First-principles data

Task: estimate the the study of a defect (r²SCAN, against HSE06's band edges, with one trapped carrier's self-interaction removed) result for a Mg-on-Al substitution (Mg_Al) in AlSiCN (P3m1, no. 156).
Answer: defect formation enthalpy at mid-gap E_F under the growth conditions most favourable to the defect 0.27 eV

Q: What does r2SCAN meta-GGA give for the (103) surface of Be8Sn7GeAs16 (I-4, no. 82) (remark: may be polar)?
A: The surface energy per unit area is 0.9 J/m2.

Q: What does the study of adsorption in BEEF-vdW (on RPBE's structures) give for the (001) surface of LaMg3Ru (P2_1/m, no. 11)?
A: The BEEF-vdW ensemble standard deviation of the OH adsorption energy is 0.34 eV, the BEEF-vdW ensemble uncertainty in the Cl adsorption energy is 0.24 eV and the standard deviation of E_ads(Cl) − E_ads(OH) over the BEEF-vdW ensemble is 0.13 eV.

Task: estimate the r2SCAN meta-GGA result for Ca7GaRu16O48 (P-31m, no. 162).
Answer: mean atomic volume 12 Å³ per atom

Q: What does RPA, on RPBE's structures give for the (11-20) surface of Mg4NiRh3 (R-3m, no. 166)?
A: The RPA adsorption energy of H is -0.80 eV.

Task: estimate the r2SCAN meta-GGA result for the (10-1) surface of Ba8Pt8Te8SO47 (P1, no. 1) (remark: may be polar).
Answer: surface energy per unit area 0.9 J/m2

Task: estimate the r²SCANh result for CdAs2 (I4122).
Answer: calculated VBM–CBM gap 1.1 eV
When it is measured, the band gap is 1.0 eV (298 K).

Task: estimate the r2SCAN meta-GGA result for the (110) surface of chalcopyrite ZnSiP2 (I-42d, no. 122).
Answer: adsorption energy of intact H2 (r²SCAN) -0.06 eV